{"compound": "β-Si3N4(0001) with 6.0 NH2 and 6.0 NH per nm², then modified (added HCl: 2.7 per nm²)", "system": "recoil ejection of NH4 from the surface, kick along the outward normal to the group NH4 as a whole, which has no covalent bonds to the surface and whose N lies 1.01 Å below the highest atom, 1.50 nm² cell at 0 K, one trajectory after a recoil of 5.961 eV", "method": "r2SCAN molecular dynamics", "restoring force on NH₄ at 6.75 fs [eV/Å]": 0.85, "restoring force on NH₄ at 13.7 fs [eV/Å]": 1.21, "restoring force on NH₄ at 20.83 fs [eV/Å]": 1.19, "restoring force on NH₄ at 28.29 fs [eV/Å]": 0.99, "restoring force on NH₄ at 35.23 fs [eV/Å]": 0.89}